First-principles data

[RPBE ΔSCF on r2SCAN+rVV10 geometries] Ru(0001) with a quarter monolayer of atomic oxygen adsorbed at hcp hollows in a (2×2) arrangement, C atom (bonded to H, C and S, and to Ru of the surface) of intact adsorbed thiophene, coverage 0.99 per nm² (remark: not checked against measurements; partly dissociated, with a bond stretched by over 18%; a bond of the surface opens): core-level C 1s binding-energy shift (relative to C bonded to H, C and S in gaseous thiophene, after adding the adsorbate-free surface's work function) = -1.52 eV
[RPBE ΔSCF on r2SCAN+rVV10 geometries] bare W(110), C atom (in C8H23HfN4; bonded to 2 H and N, and to 3 W of the surface) of reacted Hf(NMe2)4 (split into C8H23HfN4 (on W) and H (on W)), coverage 0.88 per nm² (remark: not checked against measurements; other products may be lower): core-level C 1s binding-energy shift (relative to C bonded to 3 H and N in gaseous Hf(NMe2)4, after adding the adsorbate-free surface's work function) = -0.63 eV
[PBEsol ΔSCF on r2SCAN+rVV10 geometries] Si0.5Ge0.5(100)-(2×1) slab whose dimer atoms each carry one H, C atom (in C9H24HfN3; bonded to 2 H, N and C; one of 3 alike) of the adsorbed product of the step Si-H* + Hf(NEtMe)4 → Si-Hf(NEtMe)3* + HNEtMe, coverage 0.82 per nm² (remark: not checked against measurements; one random arrangement of the alloy; the product may have lower forms): core-level C 1s binding-energy shift (relative to C bonded to 2 H, N and C in gaseous Hf(NEtMe)4) = -0.01 eV
[r2SCAN ΔSCF on r2SCAN+rVV10 geometries] bare β-Si3N4(0001), C atom (in C5H7O2; bonded to 3 H and C; one of 2 alike) of reacted acetylacetone (enol) (split into C5H7O2 (on N and Si) and H (on N)), coverage 0.67 per nm² (remark: not checked against measurements; the surface is metastable, as it has a lower form; other products may be lower): core-level C 1s binding-energy shift (relative to C bonded to 3 H and C in gaseous Hacac, 1.49 Å from its heavy neighbour) = -1.13 eV, initial-state part of the C 1s shift (relative to C bonded to 3 H and C in gaseous Hacac, 1.49 Å from its heavy neighbour) = 0.10 eV, final-state (screening) part of the C 1s shift (relative to C bonded to 3 H and C in gaseous Hacac, 1.49 Å from its heavy neighbour) = -1.23 eV
[PBEsol ΔSCF on r2SCAN+rVV10 geometries] (OH + H)/Si(100)-(2×1) (one pair per dimer, all OH on one side of the row), C atom (bonded to 3 H and Al; one of 2 alike) of intact adsorbed AlHMe2, coverage 0.85 per nm² (remark: not checked against measurements): core-level C 1s binding-energy shift (relative to C bonded to 3 H and Al in gaseous AlHMe2) = -2.36 eV
[r2SCAN ΔSCF on r2SCAN+rVV10 geometries] amorphous HfO2 with 6.7 OH per nm², C atom (bonded to 3 H and N; one of 2 alike) of intact adsorbed SiMe3(NMe2), coverage 0.84 per nm² (remark: not checked against measurements; one small patch, and a learned potential made the glass): core-level C 1s binding-energy shift (relative to C bonded to 3 H and N in gaseous SiMe3(NMe2)) = -1.10 eV, initial-state part of the C 1s shift (relative to C bonded to 3 H and N in gaseous SiMe3(NMe2)) = 0.19 eV, final-state (screening) part of the C 1s shift (relative to C bonded to 3 H and N in gaseous SiMe3(NMe2)) = -1.29 eV
[PBEsol ΔSCF on r2SCAN+rVV10 geometries] non-crystalline SiO2 carrying 4.1 OH per nm² of surface, C atom (in a molecule with no bond to the surface; bonded to 3 H and C; 3.2 Å above the adsorbate-free surface's top heavy atom; one of 2 alike) of intact adsorbed GaEt3, coverage 0.69 per nm² (remark: not checked against measurements; one small patch, and a learned potential made the glass; the surface is metastable, as it has a lower form): core-level C 1s binding-energy shift (relative to C bonded to 3 H and C in gaseous GaEt3) = -1.07 eV
[HSE06 ΔSCF on r2SCAN+rVV10 geometries] clean MgO(100), C atom (bonded to 3 H and Ga; one of 3 alike) of intact adsorbed GaMe3, coverage 0.71 per nm² (remark: not checked against measurements): core-level C 1s binding-energy shift (relative to C bonded to 3 H and Ga in gaseous GaMe3) = -1.53 eV
[RPBE ΔSCF on r2SCAN+rVV10 geometries] TiN(111) slab capped by a complete O plane in place of the next N plane, with one O–H bond per three capping O atoms, C atom (in C4H12N, which has no bond to the surface; bonded to 3 H and C) of reacted BuNH2 (turned into C4H12N (with H from the slab, with no bond to the surface)), coverage 1.08 per nm² (remark: not checked against measurements; an idealized termination; other products may be lower; the hole is probably overscreened in this small cell; a charge-transfer final state, so the main line may lie higher): core-level C 1s binding-energy shift (relative to C bonded to 3 H and C in gaseous BuNH2, after adding the adsorbate-free surface's work function) = -1.03 eV
[r2SCAN ΔSCF on r2SCAN+rVV10 geometries] hydroxylated (0001) surface of α-Al2O3 with a bridging OH density of 15.3 nm⁻², C atom (in C12H30HfN3; bonded to 2 H, N and C; one of 6 alike) of the adsorbed product of the step O-H* + Hf(NEt2)4 → O-Hf(NEt2)3* + HNEt2, coverage 0.73 per nm² (remark: not checked against measurements; the product may have lower forms): core-level C 1s binding-energy shift (relative to C bonded to 2 H, N and C in gaseous Hf(NEt2)4) = -1.44 eV, initial-state part of the C 1s shift (relative to C bonded to 2 H, N and C in gaseous Hf(NEt2)4) = -0.76 eV, final-state (screening) part of the C 1s shift (relative to C bonded to 2 H, N and C in gaseous Hf(NEt2)4) = -0.68 eV
[r2SCAN ΔSCF on r2SCAN+rVV10 geometries] adsorbate-free Mo (110) facet, C atom (bonded to 3 H and N; one of 8 alike) of intact adsorbed Zr(NMe2)4, coverage 0.89 per nm² (remark: not checked against measurements): core-level C 1s binding-energy shift (relative to C bonded to 3 H and N in gaseous Zr(NMe2)4, after adding the adsorbate-free surface's work function) = -0.70 eV, initial-state part of the C 1s shift (relative to C bonded to 3 H and N in gaseous Zr(NMe2)4, after adding the adsorbate-free surface's work function) = 1.79 eV, final-state (screening) part of the C 1s shift (relative to C bonded to 3 H and N in gaseous Zr(NMe2)4, after adding the adsorbate-free surface's work function) = -2.49 eV
[PBEsol ΔSCF on HSE06 geometries] 4H-SiC/SiO2 heterostructure formed on the polar faces (model no. 3), C atom (bonded to 1 H at 1.10 Å and 3 Si at 1.86 to 1.87 Å; 0.8 Å into the 4H-SiC from the interface at the C face (000-1) of 4H-SiC) in a stack (remark: atoms' shifts narrowly missed their lab check; one small model of the interface): core-level C 1s binding-energy shift (relative to the mean line inside the 4H-SiC) = 0.23 eV, initial-state part of the C 1s shift (relative to the mean line inside the 4H-SiC) = -0.18 eV, final-state (screening) part of the C 1s shift (relative to the mean line inside the 4H-SiC) = 0.41 eV
[PBEsol ΔSCF on r2SCAN+rVV10 geometries] bare bixbyite In2O3(111), C atom (in C3H9Si; bonded to 3 H and Si; C-Si 1.86 Å; one of 2 alike) of the adsorbed product of the step SiMe3(NMe2) → SiMe3* + NMe2*, coverage 0.56 per nm² (remark: not checked against measurements; the product may have lower forms): core-level C 1s binding-energy shift (relative to C bonded to 3 H and Si in gaseous SiMe3(NMe2)) = -0.64 eV
[PBEsol ΔSCF on r2SCAN+rVV10 geometries] clean NiAl(110), C atom (in C2H5; bonded to 3 H and C) of reacted GaEt3 (split into C4H10Ga (on Al and Ni) and C2H5 (on Al and Ni)), coverage 1.08 per nm² (remark: not checked against measurements; other products may be lower): core-level C 1s binding-energy shift (relative to C bonded to 3 H and C in gaseous GaEt3, after adding the adsorbate-free surface's work function) = -0.89 eV
[PBEsol ΔSCF on r2SCAN geometries] HZO (Pc, monoclinic), complex of Si on the Hf site and C on the O site (Si(Hf)–C(O)), polar orthorhombic phase, Hf and Zr in alternate (001) planes, charge -2, on the O site with 2 Hf at 2.13 to 2.25 Å and 2 Zr at 2.13 to 2.26 Å, atom: C with 1 Si at 1.82 Å, 2 Zr at 2.17 to 2.25 Å and 1 Hf at 2.29 Å, part of the defect (remark: such values missed their lab check): core-level C 1s binding-energy shift (relative to C on O's site at charge -2) = 0.58 eV
[RPBE ΔSCF on r2SCAN+rVV10 geometries] bare RuAl(110), C atom (in C8H10O2Ru; bonded to O and Ru, and to 2 Ru and Al of the surface; one of 2 alike) of reacted tricarbonyl(2,3-dimethylbutadiene)ruthenium (split into C8H10O2Ru (on Al and Ru) and CO (on Ru)), coverage 1.00 per nm² (remark: not checked against measurements; other products may be lower): core-level C 1s binding-energy shift (relative to C bonded to O and Ru in gaseous Ru(dmbd)(CO)3, after adding the adsorbate-free surface's work function) = -2.92 eV
[r2SCAN ΔSCF on r2SCAN+rVV10 geometries] adsorbate-free Rh (111) facet, C atom (in C4H4S; bonded to H, C and S, and to Rh of the surface) of reacted thiophene (rearranged), coverage 1.01 per nm² (remark: not checked against measurements; other products may be lower): core-level C 1s binding-energy shift (relative to C bonded to H, C and S in gaseous thiophene, after adding the adsorbate-free surface's work function) = -1.50 eV, initial-state part of the C 1s shift (relative to C bonded to H, C and S in gaseous thiophene, after adding the adsorbate-free surface's work function) = 1.50 eV, final-state (screening) part of the C 1s shift (relative to C bonded to H, C and S in gaseous thiophene, after adding the adsorbate-free surface's work function) = -3.00 eV
[HSE06 ΔSCF on r2SCAN geometries] C (Fd-3m), Al on C's site next to a vacancy of C, charge -3, atom: C with 3 C at 1.51 to 1.52 Å and 1 Al at 2.00 Å, 2.0 Å from the defect (remark: such values missed their lab check): core-level C 1s binding-energy shift (relative to the perfect crystal) = -4.94 eV
[PBEsol ΔSCF on r2SCAN+rVV10 geometries] bare amorphous InGaZnO4, C atom (in CH3; bonded to 3 H, and to In of the surface) of reacted AlMe3 (split into C2H6Al (on O and Zn) and CH3 (on In)), coverage 0.86 per nm² (remark: not checked against measurements; one small patch, and a learned potential made the glass; other products may be lower): core-level C 1s binding-energy shift (relative to C bonded to 3 H and Al in gaseous AlMe3) = 0.00 eV
[r2SCAN ΔSCF on r2SCAN+rVV10 geometries] adsorbate-free Cu (111) facet, C atom (bonded to 3 H and C; one of 3 alike) of intact adsorbed tBuCOOH, coverage 1.14 per nm² (remark: not checked against measurements; the hole is probably overscreened in this small cell): core-level C 1s binding-energy shift (relative to C bonded to 3 H and C in gaseous tBuCOOH, after adding the adsorbate-free surface's work function) = -0.74 eV, final-state (screening) part of the C 1s shift (relative to C bonded to 3 H and C in gaseous tBuCOOH, after adding the adsorbate-free surface's work function) = -1.64 eV